Calculated properties

Co3Cu2 (C2/m), +1.6% biaxial strain in the (100) plane | MEAM (force field) | energy relative to the unstrained cell 3.204 meV/atom | mean in-plane stress, positive in tension 2.695 GPa
IrCuAl2 (P4/mmm, tetragonal) | DFT-PBEsol | formation energy -0.57 eV per atom
LaRhSi3 (I4mm) | PET-MAD-S 1.6 (machine-learned potential) | lowest optical phonon at the zone centre (negative if imaginary) 114.0 cm⁻¹
ZnNiBi2 (P-3m1, trigonal) | vdW-DF-C09 | elastic constant C13 54.70 GPa | elastic constant C33 122.0 GPa | elastic constant C44 39.92 GPa | Poisson's ratio (Hill average) 0.314 | longitudinal speed of sound in a polycrystal 3.455 km/s | transverse speed of sound in a polycrystal 1.799 km/s